Simulation summary

Q: What does r²SCAN on HSE06 geometries give for B on Ga's site next to interstitial N in wurtzite GaN (P63mc) (charge +2, spin 1/2, about Cs symmetry, nucleus: Ga with 4 N at 1.91 to 2.00 Å, 2.78 Å from the atom with the most spin, mean of 4 alike) (remark: the isotropic part lacks core polarization; in a test radical the isotropic part was over 25% off the all-electron value)?
A: The gallium-69 contact hyperfine constant is 107 MHz and the Ga-69 dipolar hyperfine constant A$_{dip}$ (A∥ = A$_{iso}$ + 2A_dip) is 12.4 MHz.

Q: What does DD-PBE0 on HSE06 geometries give for an oxygen self-interstitial (O$_{i}$) in β-Ga$_{2}$O$_{3}$ (C2/m) (charge -1, spin 1/2, about Ci symmetry, nucleus: Ga with 6 O at 1.93 to 2.15 Å, 2.53 Å from the atom with the most spin, mean of 2 alike) (remark: this charge is never the stable one; the isotropic part lacks core polarization)?
A: The gallium-69 contact hyperfine constant is -33.2 MHz and the Ga-69 dipolar hyperfine constant A$_{dip}$ (A∥ = A$_{iso}$ + 2A_dip) is -0.93 MHz.

Q: What does DD-PBE0 on HSE06 geometries give for an oxygen self-interstitial (O$_{i}$) in monoclinic InGaZnO$_{4}$ (P2/m) (Ga and Zn ordered in rows, charge -1, spin 1/2, about Cs symmetry, nucleus: Ga with 5 O at 1.82 to 2.09 Å, 3.35 Å from the atom with the most spin) (remark: this charge is never the stable one; the state is in doubt; the isotropic part lacks core polarization)?
A: The gallium-69 contact hyperfine constant is -59.3 MHz and the Ga-69 dipolar hyperfine constant A$_{dip}$ (A∥ = A$_{iso}$ + 2A_dip) is 2.69 MHz.